Computed values

formula, symmetry, case, theory, result
KCoBr3, R-3c, -, "r2SCAN+rVV10 fit to orders, mean field", mean-field Néel temperature T_N from energy mapping 442 K
NiOs5P, P4/mmm, -, r2SCAN, V/N 13.8 A^3/atom
Mg₂EuSb₂, P-3m1, -, PBE, theoretical density 4.97 g/cm^3; atomization energy per atom 2.81 eV per atom; electronic density of states at the Fermi level N(E_F) 0.16 per eV per atom
WCa₂PN₅, Cc, -, r2SCAN, V/N 16.2 A^3/atom
NiPb3, Cmce, -, r2SCAN, magnetization M 0.00 μ_B/atom
Al₄Co₂Fe₃W, R-3m, -, r2SCAN, magnetization M 0.00 μ_B/atom
Gd2SnGe2, P4/mbm, -, r2SCAN, V/N 23.7 A^3/atom
YCo4Ge2, P42/mnm, "double counting: fixed, kelvin: 600", PBEsol+DMFT at 600 K with a fixed double counting, "percentage of magnetic-ion-derived states at the poorer edge of the DMFT gap E_g, reported as 0 if E_g is zero or set by a wide band 0.0 %"